Hf6CoBi2 in P-62m was studied in r²SCAN, where its D(E_F) equals 0.55 per eV per atom.